formula, space group, method, calculated minimum vertical gap between the valence and conduction bands [eV]
Mg2NiBr6, C2/m, r²SCAN+U+rVV10, 2.79